First-principles data

derived from HSE06+D3, and from the Bethe-Salpeter equation (on r2SCAN's bands, from G0W0's gap), with any spin-orbit correction predicts that Ti3GeO8 (P-4m2) (gap: G0W0) has an excitation energy of the lowest optically active exciton, including any spin-orbit correction of 4.17 eV.

r2SCAN+rVV10 gives AlFeCsH6 (P-3m1) a D_calc of 2.42 g cm⁻³, an E_compound − E_competing phases of 33 meV per atom and a cohesion energy of 2.80 eV/atom.

DFT (r2SCAN) predicts that cubic Lu2Ge2O7 (temperature: 300) has a r2SCAN Boltzmann-transport lattice thermal conductivity κl along the best-conducting direction at 300 K of 4.02 W/mK, a mean κ_lat at 300 K with no phonon–isotope scattering (r2SCAN phonon BTE) of 4.06 W/mK, a τ_4ph⁻¹/τ_tot⁻¹ for heat-carrying modes (r2SCAN-BTE, T = 300 K) of 16.1 %, a thermal-conductivity-weighted median phonon mean free path at 300 K from r2SCAN BTE calculations of 25.8 nm, a r2SCAN phonon thermal conductivity in the a direction at 300 K from Boltzmann transport theory of 4.02 W/mK and a component of the lattice thermal conductivity tensor along b at 300 K (DFT-r2SCAN, BTE) of 4.02 W/mK.

DFT (r2SCAN) gives AlHf2C MAX phase (P63/mmc) a volume per atom of 17 Å³/atom.

the Boltzmann equation for a metal (r2SCAN, scaled by Ziman's formula, with PBEsol's spin-orbit correction) predicts that Pt7Se8 (P-3m1) (spin-orbit: if heavy) has a phonon contribution to the resistivity at 77 K from Ziman's formula with the r2SCAN functional and any spin-orbit coupling (SOC) correction of 6.29 μΩ cm.

DFT (r2SCAN) predicts that RuZnO4 (P2/c) has a modulus of rigidity of 62 GPa and a modulus of elasticity of 164 GPa.

DFT (r2SCAN) predicts that Au4Cu9Sr (I4/mcm) has a modulus of rigidity of 36 GPa and a modulus of elasticity of 98 GPa.

HSE06, on the structure from r2SCAN+U predicts that TiMnGeO5 (Pnma) has a clamped-ion dielectric permittivity ε(∞) of 3.83.